Simulation summary

CaCu2Ge2 (P4/nmm) by r2SCAN meta-GGA -> ε_2^inter(3 eV) 8.8, ε_2^inter(5 eV) 7.8